Computed values

Compound; Symmetry; System; Theory; Result
Mn2Fe4CoNi5; Pmm2; -0.5% uniaxial strain along [010]; DFT-PBEsol; "lattice constant a 2.453 Å; lattice constant b 3.499 Å; lattice constant c 14.75 Å; density 8.991 g/cm³; mean distance to the nearest neighbour 2.433 Å; shortest distance from Co to its first shell of neighbours 2.401 Å"
Sc2FeSn4Ge2; I4/mmm, #139; -; MACE-MPA-0 (machine-learned potential); bulk modulus 66 GPa
Cd7Sn2; P-31m, #162; -; r2SCAN-L; density of states within about 0.2 eV of the Fermi level 0.333 states/eV per atom
GeBiTe3; R-3, #148; -; HSE06+D3(BJ); calculated band gap 0.63 eV
Ba3V2O8; R-3m; +1% biaxial strain in the (0001) plane; DFT-PBEsol; "hole mass (harmonic mean over directions) 2.210 m_e; energy relative to the unstrained cell 0.946 meV/atom; mean in-plane stress, positive in tension 1.190 GPa"
Ti3W2Rh; I4/mmm, #139; I4/mmm atomic arrangement with 56% mixed pairs; DFT-r2SCAN; energy of formation -0.28 eV per atom
Rh4InAl3; P4/mmm, #123; biaxially strained by -1% in the (001) plane; DFT-r2SCAN; "lattice constant a 4.225 Å; lattice constant c 6.301 Å; density 8.966 g/cm³; mean distance to the nearest neighbour 2.610 Å; shortest distance from Al to its first shell of neighbours 2.584 Å; longest distance from Al to its first shell of neighbours 3.151 Å"
β-Mn2V2O7; C2/m; -0.8% biaxial strain in the (001) plane; DFT-r2SCAN; lowest optical phonon at the zone centre (negative if imaginary) 98.83 cm⁻¹